We ran HISS on ordered PtSe<sub>0.75</sub>S<sub>0.25</sub> (No. 121) (remark: doubtful) and found that its mean electron mass is 0.90 electron masses.
When AlNbO4 (I-4m2) is calculated with DFT (PBEsol) (remark: doubtful), the mean electron mass is 0.53 electron masses.